First-principles data

monoclinic gallium(III) sulfide (space group Cc), (010) face; DFT (r2SCAN); surface energy: 0.44 J/m^2
Cu₂CrSe₄ (space group P4̄2m); r2SCAN+rVV10; bulk modulus: 30 GPa